First-principles data

DFT-PBEsol run on Y6Zn2AlIn3 (space group I4mm, tetragonal) finished: wavenumber of the lowest-lying optical phonon at the Brillouin zone centre (negative if imaginary) = 68.87 cm-1
DFT-PBEsol run on ordered CdS0.5Se0.5 (space group I4_1/amd, tetragonal), +1.5% equibiaxial strain in (001) finished: wavenumber of the lowest-lying optical phonon at the Brillouin zone centre (negative if imaginary) = 41.11 cm-1
rVV10 run on HfTi2Te6 (space group P-31m, trigonal), -3% (0001) biaxial strain, out-of-plane dimension fixed finished: wavenumber of the lowest-lying optical phonon at the Brillouin zone centre (negative if imaginary) = 71.89 cm-1
SevenNet-l3i5 (machine-learned potential) run on LaRhZnGe2 (space group I-4m2) finished: wavenumber of the lowest-lying optical phonon at the Brillouin zone centre (negative if imaginary) = -33.77 cm-1
DFT-PBEsol run on Zn2SeTe (space group I-42d) finished: wavenumber of the lowest-lying optical phonon at the Brillouin zone centre (negative if imaginary) = 59.51 cm-1
SevenNet-0 (machine-learned potential) run on L12 Fe3Ge, uniaxially strained by -2% along [111] finished: wavenumber of the lowest-lying optical phonon at the Brillouin zone centre (negative if imaginary) = 67.97 cm-1
DFT (r2SCAN) run on Hf2MoSiC4 (space group P3m1, trigonal), uniaxially strained by +1.5% along [1-100] finished: wavenumber of the lowest-lying optical phonon at the Brillouin zone centre (negative if imaginary) = 36.53 cm-1
DFT-PBEsol run on CaZnCuGe2 (space group I-4m2) finished: wavenumber of the lowest-lying optical phonon at the Brillouin zone centre (negative if imaginary) = 49.23 cm-1, phonon resistivity ρph perpendicular to c at T = 300 K = 10.85 μΩ-cm, phonon-limited electrical resistivity ρc at 300 K = 15.19 μΩ-cm, e-ph coupling constant = 0.260, average distance an electron travels between collisions at 300 K = 16.62 nm
DFT-PBEsol run on MgCdZn2S4 (space group Amm2, orthorhombic) finished: wavenumber of the lowest-lying optical phonon at the Brillouin zone centre (negative if imaginary) = 53.97 cm-1, average high-frequency dielectric constant = 5.629, long-wavelength refractive index n∞ averaged over polarisation directions = 2.373
DFT-PBEsol run on Sc2AlSiGe (space group Imm2) finished: wavenumber of the lowest-lying optical phonon at the Brillouin zone centre (negative if imaginary) = 126.3 cm-1
MACE-MPA-0 (machine-learned potential) run on WPtCu (space group P4/nmm, tetragonal), +2% (110) biaxial strain, out-of-plane dimension fixed finished: wavenumber of the lowest-lying optical phonon at the Brillouin zone centre (negative if imaginary) = 35.51 cm-1
PET-MAD-S 1.6 (machine-learned potential) run on Li2LaLuTe4 (space group P2/m, monoclinic) finished: wavenumber of the lowest-lying optical phonon at the Brillouin zone centre (negative if imaginary) = 43.23 cm-1
hybrid DFT (HSE06) run on ZrRhPdPt (space group Pmmm) finished: wavenumber of the lowest-lying optical phonon at the Brillouin zone centre (negative if imaginary) = 127.0 cm-1
DFT (r2SCAN) run on ScO2 (space group P-1, triclinic) finished: wavenumber of the lowest-lying optical phonon at the Brillouin zone centre (negative if imaginary) = 97.55 cm-1
DFT-PBEsol run on V2Co (space group I4/mcm, tetragonal), lattice parameters set to Ta2Co values finished: wavenumber of the lowest-lying optical phonon at the Brillouin zone centre (negative if imaginary) = 76.87 cm-1
DFT (r2SCAN) run on RbCN (space group Pmmn, orthorhombic), lattice parameters set to KCN values finished: wavenumber of the lowest-lying optical phonon at the Brillouin zone centre (negative if imaginary) = 15.73 cm-1, average high-frequency dielectric constant = 2.176, long-wavelength refractive index n∞ averaged over polarisation directions = 1.475
DFT (r2SCAN) run on ordered Mg0.2Cd0.8Se (space group R3m, rhombohedral), -1.2% equibiaxial strain in (0001) finished: wavenumber of the lowest-lying optical phonon at the Brillouin zone centre (negative if imaginary) = 24.12 cm-1
DFT (r2SCAN) run on ScZrRuIr (space group F-43m) finished: wavenumber of the lowest-lying optical phonon at the Brillouin zone centre (negative if imaginary) = 163.6 cm-1
hybrid DFT (HSE06) run on Cu4SnSiS6 (space group Cm, monoclinic) finished: wavenumber of the lowest-lying optical phonon at the Brillouin zone centre (negative if imaginary) = 59.68 cm-1
DFT-PBEsol run on InAl3P2As2 (space group Amm2, orthorhombic), uniaxially strained by +2.4% along [100] finished: wavenumber of the lowest-lying optical phonon at the Brillouin zone centre (negative if imaginary) = 53.54 cm-1, isotropic average of the lattice thermal conductivity tensor at 300 K = 22.60 W/m·K, isotropic average of the lattice thermal conductivity tensor at 300 K in the absence of isotopic disorder = 22.64 W/m·K
DFT (r2SCAN) run on Rb3CdH5 (space group I4/mcm), +1.6% biaxial strain in the (001) plane finished: wavenumber of the lowest-lying optical phonon at the Brillouin zone centre (negative if imaginary) = 31.07 cm-1, average high-frequency dielectric constant = 2.877, long-wavelength refractive index n∞ averaged over polarisation directions = 1.696, refractive index difference ne − no = 0.021
DFT-PBEsol run on CsAsN2 (space group Fd-3m, cubic) finished: wavenumber of the lowest-lying optical phonon at the Brillouin zone centre (negative if imaginary) = -230.5 cm-1
DFT (r2SCAN) run on Y3Rh2Ag (space group P4/mmm), -0.75% biaxial strain in the (001) plane finished: wavenumber of the lowest-lying optical phonon at the Brillouin zone centre (negative if imaginary) = 59.53 cm-1
DFT-PBEsol run on ScNbO4 (space group C2/c) finished: wavenumber of the lowest-lying optical phonon at the Brillouin zone centre (negative if imaginary) = 111.4 cm-1, isotropic average of the lattice thermal conductivity tensor at 300 K = 3.860 W/m·K, isotropic average of the lattice thermal conductivity tensor at 300 K in the absence of isotopic disorder = 3.861 W/m·K, average high-frequency dielectric constant = 5.691, long-wavelength refractive index n∞ averaged over polarisation directions = 2.386
DFT-PBEsol run on LaPtSn (space group P-6m2, hexagonal), -2.4% equibiaxial strain in (11-20) finished: wavenumber of the lowest-lying optical phonon at the Brillouin zone centre (negative if imaginary) = 83.47 cm-1
DFT-PBEsol run on SnZr3CGe3 (space group P3m1, trigonal) finished: wavenumber of the lowest-lying optical phonon at the Brillouin zone centre (negative if imaginary) = -74.02 cm-1
DFT (r2SCAN) run on Tl2CdF4 (space group I4/mmm) finished: wavenumber of the lowest-lying optical phonon at the Brillouin zone centre (negative if imaginary) = -44.37 cm-1, average high-frequency dielectric constant = 3.219, long-wavelength refractive index n∞ averaged over polarisation directions = 1.794, refractive index difference ne − no = 0.051
SevenNet-l3i5 (machine-learned potential) run on Au6Cu (space group P4/mmm, tetragonal) finished: wavenumber of the lowest-lying optical phonon at the Brillouin zone centre (negative if imaginary) = 45.82 cm-1
hybrid DFT (HSE06) run on C3Si7 (space group I-4m2, tetragonal) finished: wavenumber of the lowest-lying optical phonon at the Brillouin zone centre (negative if imaginary) = -615.9 cm-1
hybrid DFT (HSE06) run on MgIr2Ga (space group Fm-3m, cubic) finished: wavenumber of the lowest-lying optical phonon at the Brillouin zone centre (negative if imaginary) = 154.7 cm-1
DFT (r2SCAN) run on Sr2CoAuN (space group P4/mmm, tetragonal) finished: wavenumber of the lowest-lying optical phonon at the Brillouin zone centre (negative if imaginary) = 49.01 cm-1
PET-MAD-S 1.6 (machine-learned potential) run on RuCuZn (space group P4/nmm, tetragonal), lattice parameters set to RuCuAl values finished: wavenumber of the lowest-lying optical phonon at the Brillouin zone centre (negative if imaginary) = 110.9 cm-1